Calculations on the (110) surface of Mg2ScZn (P4mm) (4.4 Å film) with HSE06 yield a N(E) within ~0.2 eV of E<sub>F</sub> of 0.567 states/eV per atom.